r2SCAN gives a neutral europium-site vacancy (V$_\text{Eu}$) in EuRh$_{2}$P$_{2}$ in #139 (europium-rich environment) a formation energy of 3.32 eV.

r2SCAN predicts that a neutral Ge vacancy in ZrGeO4 in I41/a (Ge-rich) has a formation energy of 10.44 eV.

r2SCAN predicts that a neutral copper-site vacancy (V$_\text{Cu}$) in cubic copper diselenide (copper-rich environment) has a formation energy of 0.89 eV.

r2SCAN gives a neutral praseodymium-site vacancy (V$_\text{Pr}$) in PrCuSi in #194 (praseodymium-rich environment) a formation energy of 4.34 eV.

r2SCAN gives a neutral nitrogen-site vacancy (V$_\text{N}$) in LaNiBN in #129 (nitrogen-rich environment) a formation energy of 3.30 eV.

r2SCAN predicts that a neutral arsenic-site vacancy (V$_\text{As}$) in BaPd$_{2}$As$_{2}$ in #123 (arsenic-rich environment) has a formation energy of 1.66 eV.

r2SCAN gives a neutral nickel-site vacancy (V$_\text{Ni}$) in Zr$_{2}$NiP in #11 (nickel-rich environment) a formation energy of 1.79 eV.

r2SCAN predicts that a neutral oxygen-site vacancy (V$_\text{O}$) in hafnium zirconate (HfZrO$_{4}$) in #4 (2a position, fractional coordinates 0.04, 0.25, 0.73, oxygen-rich environment) has a formation energy of 6.37 eV.

r2SCAN gives a neutral nitrogen-site vacancy (V$_\text{N}$) in Ti$_{2}$AlN in #160 (nitrogen-rich environment) a formation energy of 4.96 eV.

r2SCAN gives a neutral Si vacancy in LaRh2Si2 in I4/mmm (Si-rich) a formation energy of 2.80 eV.

r2SCAN gives a neutral oxygen-site vacancy (V$_\text{O}$) in HfZr$_{3}$O$_{8}$ in #1 (1a position, fractional coordinates 0.81, 0.75, 0.3, oxygen-rich environment) a formation energy of 6.32 eV.

r2SCAN gives a neutral arsenic-site vacancy (V$_\text{As}$) in famatinite-type Cu$_{3}$AsSe$_{4}$ (arsenic-rich environment) a formation energy of 1.59 eV.

r2SCAN+rVV10 predicts that a neutral Ho vacancy in K4Ho3BiTe8 in R-3m (Ho-rich) has a formation energy of 7.26 eV.

r2SCAN+rVV10 gives a neutral mercury-site vacancy (V$_\text{Hg}$) in HgZn$_{2}$Se$_{3}$ in #9 (mercury-rich environment) a formation energy of 2.25 eV.

r2SCAN predicts that a neutral Ru vacancy in Y5Ru2O12 in C2/m (Ru-rich) has a formation energy of 6.01 eV.

r2SCAN+U predicts that a neutral lanthanum-site vacancy (V$_\text{La}$) in bilayer Ruddlesden–Popper LNO327 in #63 (8g site at (0.18, 0.24, 0.25), under La-rich conditions) has a formation energy of 9.21 eV.

r2SCAN gives a neutral sulfur-site vacancy (V$_\text{S}$) in tetrapalladium sulfide (Pd$_{4}$S) in #114 (sulfur-rich environment) a formation energy of 2.61 eV.

r2SCAN gives a neutral yttrium-site vacancy (V$_\text{Y}$) in Y$_{4}$Cu$_{7}$O$_{16}$ in #2 (2i, frac. coords. 0.15 0.82 0.21, μ_Y at the Y-rich limit) a formation energy of 12.17 eV.

r2SCAN predicts that a neutral Fe vacancy in FeCo6Al5 in Cmmm (Fe-rich) (remark: ends as Co on Fe's site beside a vacancy of Co) has a formation energy of 1.92 eV.

r2SCAN predicts that a neutral Sn vacancy in BaSn2 in P-3m1 (Sn-rich) has a formation energy of 1.19 eV.

r2SCAN gives a neutral tungsten-site vacancy (V$_\text{W}$) in Na$_{6}$WP$_{4}$ in #186 (tungsten-rich environment) (remark: ends as P on W's site beside a vacancy of P) a formation energy of 2.19 eV.

r2SCAN+rVV10 predicts that a neutral arsenic-site vacancy (V$_\text{As}$) in ZnIn$_{2}$SnAs$_{4}$ in #121 (arsenic-rich environment) has a formation energy of 2.33 eV.

r2SCAN predicts that a neutral aluminum-site vacancy (V$_\text{Al}$) in Hf$_{4}$Al$_{3}$ in #191 (aluminum-rich environment) has a formation energy of 3.20 eV.

r2SCAN predicts that a neutral silver-site vacancy (V$_\text{Ag}$) in chalcopyrite silver thioaluminate (silver-rich environment) has a formation energy of 1.33 eV.

r2SCAN+U gives a neutral V vacancy in V5W3O20 in P1 (site 1a at 0.82 0.34 0.8, V-rich) a formation energy of 7.75 eV.

r2SCAN predicts that a neutral phosphorus-site vacancy (V$_\text{P}$) in SrCuP$_{2}$O$_{7}$ in #14 (4e site (0.33, 0.19, 0.01), under P-rich conditions) has a formation energy of 11.53 eV.

r2SCAN predicts that a neutral Y vacancy in Y6WO12 in R-3 (Y-rich) has a formation energy of 13.26 eV.

r2SCAN predicts that a neutral gallium-site vacancy (V$_\text{Ga}$) in Ga$_{4}$AsP$_{3}$ in #215 (gallium-rich environment) has a formation energy of 4.47 eV.

r2SCAN+U predicts that a neutral oxygen-site vacancy (V$_\text{O}$) in Ba$_{3}$Fe$_{3}$NbSi$_{2}$O$_{14}$ in #150 (6g site at (0.1, 0.22, 0.22), under O-rich conditions) has a formation energy of 3.88 eV.

r2SCAN+rVV10 gives a neutral copper-site vacancy (v$_\text{Cu}$) in CuVO$_{4}$ in #74 (copper-rich environment) a formation energy of 3.80 eV.

r2SCAN gives a neutral zinc-site vacancy (V$_\text{Zn}$) in chalcopyrite zinc silicon diphosphide (zinc-rich environment) a formation energy of 3.59 eV.

r2SCAN+rVV10 predicts that a neutral mercury-site vacancy (V$_\text{Hg}$) in Tl$_{10}$Hg$_{3}$Cl$_{16}$ in #87 (Wyckoff position 4d at (0, 0.5, 0.25), in the Hg-rich limit) has a formation energy of 2.89 eV.